{"formula": "SbB7P8", "sg": "Pmm2", "xc": "TPSS", "density of states within about 0.4 eV of the Fermi level [states/eV per atom]": 0.232}
{"formula": "NbTi3O8", "sg": "C2/m", "case": "-2% biaxial strain in the (001) plane", "xc": "GFN1-xTB (tight binding)", "density of states within about 0.4 eV of the Fermi level [states/eV per atom]": 0.387, "energy relative to the unstrained cell [meV/atom]": 5.313, "mean in-plane stress, positive in tension [GPa]": -4.710}